Calculated properties

Crystal & Space group & Theory & Result \\
\hline
Ir$_5$Zn$_2$GeB$_2$ & P4/mbm & r2SCAN meta-GGA & field gradient Vzz (Zn) 2.93 ×10²¹ V/m²; field gradient's asymmetry (Zn) 0.52; quadrupole coupling size (Zn) 8.65 MHz; highest NQR line (Zn) 2.48 MHz; field gradient Vzz (Ge) 9.27 ×10²¹ V/m²; field gradient's asymmetry (Ge) 0.00 \\
BaMoF$_5$ & C2/c & r²SCAN+U & electrons per atom (filled shells, Ba 5p) 5.9; band centre from the valence band top (filled shells, Ba 5p) -11.21 eV; electrons per atom (filled shells, Mo 4d) 3.8; band centre from the valence band top (filled shells, Mo 4d) -2.53 eV; electrons per atom (filled shells, F 2p) 5.7; band centre from the valence band top (filled shells, F 2p) -4.26 eV \\